Computed values

* CsLaSTe (space group R3m), yttrium-on-lanthanum substitution, substitution level 1/13: HSE06 calculated widest gap near the Fermi level 2.297 eV, calculated gap between filled and empty levels 2.297 eV
* V2O3F3 (space group P1), molybdenum-on-vanadium substitution (site 1 of 4), substitution level 1/12: PBEsol calculated widest gap near the Fermi level 1.219 eV, calculated gap between filled and empty levels 0.126 eV
* Ga6AlP6As (space group R3m), neutral vacant gallium site (site 3 of 6), 42-atom supercell: r2SCAN calculated widest gap near the Fermi level 1.153 eV, calculated gap between filled and empty levels 0.000 eV
* Hg3ZnS2Se2 (space group Cmm2): HSE06 calculated widest gap near the Fermi level 0.662 eV, calculated gap between filled and empty levels 0.662 eV
* Pb4Cd3S5Te2 (space group P1), neutral vacant lead site (site 1 of 4), 28-atom supercell: LDA calculated widest gap near the Fermi level 0.613 eV, calculated gap between filled and empty levels 0.000 eV
* GeSi4C4Sn (space group I-4), bismuth-on-germanium substitution, substitution level 1/4: mTASK calculated widest gap near the Fermi level 1.167 eV, calculated gap between filled and empty levels 0.000 eV
* Rb6AlSb3 (space group P2_1/m): r2SCAN calculated widest gap near the Fermi level 0.707 eV, calculated gap between filled and empty levels 0.707 eV
* La5AgTe8 (space group I-4), neutral silver-on-tellurium antisite (site 1 of 2), 28-atom supercell: r2SCAN calculated widest gap near the Fermi level 0.910 eV, calculated gap between filled and empty levels 0.000 eV
* chalcopyrite AgAlTe2, titanium-on-silver substitution, substitution level 1/8: HSE06 (remark: doubtful: the moment doesn't fit the electron count, so bands are partly filled on this k-mesh) calculated widest gap near the Fermi level 1.585 eV, calculated gap between filled and empty levels 0.000 eV, net spin moment of the cell 2.75 μB, largest spin moment on one atom 1.725 μB [expt.: undoped AgAlTe2 (chalcopyrite, I-42d): band gap = 2.2 eV]
* Mo2SSe3, Te substituting for Se (site 2 of 3) in a sheet, 1 in 18: OFR2 calculated widest gap near the Fermi level 1.468 eV, calculated gap between filled and empty levels 1.468 eV
* Zn4P6N12O (space group I-43m), arsenic-on-phosphorus substitution, substitution level 1/12: HSE06 calculated widest gap near the Fermi level 4.493 eV, calculated gap between filled and empty levels 4.493 eV
* Ga2Al11GeB2N16 (space group Fmm2): HSE06 calculated widest gap near the Fermi level 3.383 eV, calculated gap between filled and empty levels 0.000 eV
* Pb8Se5Te3 (space group C2/m): HSE06 calculated widest gap near the Fermi level 0.929 eV, calculated gap between filled and empty levels 0.929 eV
* chalcopyrite CuInSe2 (space group I-42d), Li substituting for In, 1 in 10: EV93 calculated widest gap near the Fermi level 0.399 eV, calculated gap between filled and empty levels 0.000 eV [expt.: undoped CuInSe2 (I-42d): band gap = 1.04 eV (298 K)]
* RbYIn2Cl6 (space group R3), neutral vacant indium site (site 1 of 2), 30-atom supercell: PBEsol calculated widest gap near the Fermi level 3.189 eV, calculated gap between filled and empty levels 0.000 eV
* Zr3WN6 (space group Cmc2_1), neutral tungsten self-interstitial, 40-atom supercell: LMBJ (remark: doubtful) calculated widest gap near the Fermi level 0.488 eV